DFT results

HCOOH adsorbed on Rh(111) by rev-vdW-DF2 (remark: this method missed its lab check; some starts fell apart, so it may be short-lived) → adsorption energy (negative if bound) -0.74 eV, formation energy (against H2O(g), CH4(g) and H2(g)) 1.23 eV
free-standing α-Al2O3(0001) thin film (corundum, R-3c, 8 cation layers), indexed on a 4.8 × 4.8 × 13.0 Å cell, with 1 H2O taken up on each face per 20 Å² cell by r2SCAN+rVV10 (remark: not checked against measurements) → mean bond length in cation layer 1 (counted from the surface, mean of both faces) 1.820 Å, mean bond length in cation layer 2 (counted from the surface, mean of both faces) 1.898 Å, mean bond length in cation layer 3 (counted from the surface, mean of both faces) 1.899 Å, mean bond length in cation layer 4 (counted from the surface, mean of both faces) 1.898 Å
the reaction WCl5* + AlH3Cl* → WHCl5* + AlH2Cl* on W(110) by rev-vdW-DF2 (remark: this method missed its lab check; the barrier may be far too high, as the path may not begin at the reactant's lowest pose; only an estimate, as no saddle converged) → activation barrier from the separately adsorbed reactants 1.74 eV
the gas-phase dissociation SiMe3Cl → SiMe2Cl + CH3 by r2SCAN-D4//ωB97X-D3(BJ) (remark: not checked against measurements) → bond dissociation energy at 0 K 3.64 eV
SiH3 on Si-precovered Mo(110) (10.7 Si/nm²), 1.12 nm² cell by rev-vdW-DF2 → net Bader charge on the adsorbate 0.17 e, work function change on adsorption -0.16 eV, highest harmonic wavenumber of the adsorbate 2157 cm-1
amorphous SiO2 with 4.1×10¹⁴ OH/cm², benzenethiol adsorbed, 1.45 nm² cell, gas at 10 Pa by transition-state theory on rev-vdW-DF2//r2SCAN+rVV10 (remark: not checked against measurements; one patch of a glass that a learned potential made; the slab has a lower form) → log10 of the equilibrium fractional coverage by the intact molecule, ignoring reactions (250 °C) -5.6
*MoCl5 → *MoCl4 + *Cl on t-MoSi2(112) (tetragonal phase, Si-terminated) by harmonic transition-state theory on RPBE//rev-vdW-DF2 → log10 of the forward rate constant in s⁻¹ (200 °C) 13.0, log10 of the forward rate constant in s⁻¹ (300 °C) 13.1, log10 of the forward rate constant in s⁻¹ (400 °C) 13.1, log10 of the backward rate constant in s⁻¹ (300 °C, per site at unit coverages) 5.7, log10 of the reaction probability per collision from the gas (300 °C) 0.0
gaseous Cu(dmap)2, dmap: 1-dimethylamino-2-propoxide by ωB97X-D3(BJ) → dipole moment 0.18 D
h-BN-like bulk Al0.67Sc0.33N (layers kept flat) with 6.25% of the cations replaced by Ca and 2.08% of the N atoms removed for charge compensation, stress-free, one quasi-random Al29Sc16Ca3N47 cell by PBEsol (remark: not checked against measurements) → lattice constant a 3.491 Å, lattice constant c 4.293 Å
gas-phase dissociative electron attachment e⁻ + AlBr3(SMe2) → AlBr3⁻ + Me2S by PBE0-D3(BJ)//ωB97X-D3(BJ) (remark: not checked against measurements) → thermochemical threshold energy at 0 K -0.29 eV
Pt2CuIn (space group P4/mmm), (111) top surface, current in that plane and perpendicular to [10-1], single crystal with fully diffuse surfaces by r2SCAN + a Boltzmann size-effect model (remark: not checked against measurements; its bulk resistivity comes from a calculation that missed its lab check) → square-wire resistivity at 295 K (5 nm wide) 43.1 μΩ cm, square-wire resistivity at 295 K (10 nm wide) 25.9 μΩ cm, square-wire resistivity at 295 K (20 nm wide) 17.0 μΩ cm
gas-phase reaction SiF2(CH3)2 → SiF2CH2 + CH4 by ωB97M-V//PBE0-D3(BJ) (remark: this method missed its lab check on main-group barriers) → activation enthalpy at 298 K (one step) 385.2 kJ/mol
diamond (carbon), Au substitutional, in its lowest form at each charge by HSE06 (remark: the spin is unsure) → transition level above the valence band top at a hydrostatic volume change of -1.5% (+1/0) 1.719 eV, transition level above the valence band top at a hydrostatic volume change of +1.5% (+1/0) 1.672 eV, transition level above the valence band top at -2% biaxial strain in the (001) plane in the most favourable orientation (+1/0) 1.684 eV, transition level above the valence band top at +2% biaxial strain in the (001) plane in the most favourable orientation (+1/0) 1.542 eV, transition level above the valence band top at -1% strain under uniaxial stress along [110] in the most favourable orientation (+1/0) 1.725 eV, transition level above the valence band top at +1% strain under uniaxial stress along [110] in the most favourable orientation (+1/0) 1.667 eV
orthorhombic hafnium dioxide (space group Pca21), Ru dopant on a Hf site, with the pure elements as reservoirs by rev-vdW-DF2 with HSE06 band edges (remark: not checked against measurements) → formation energy with Fermi level in mid gap 9.07 eV, most stable charge with Fermi level in mid gap -1 e
aqueous-phase complexation reaction Ti(OH)4(H2O)2 + C5H2F6O2 ⇌ Ti(C5HF6O2)(OH)3(H2O) + 2 H2O, ligand, in any protonation state: hexafluoroacetylacetonate by r2SCAN-D4/SMD//B3LYP-D4 with no outer waters (remark: not checked against measurements, and ωB97M-V/SMD's mean absolute error on binding constants is 8.1 log units) → log10 of the equilibrium constant at 25 °C 11.1
gas-phase reaction TaCl4(OtBu) → TaCl4 + OtBu by PBE0-D3(BJ) (remark: not checked against measurements) → bond dissociation enthalpy at 298 K 391.8 kJ/mol, reaction entropy at 298 K and 1 bar 184 J/(mol K)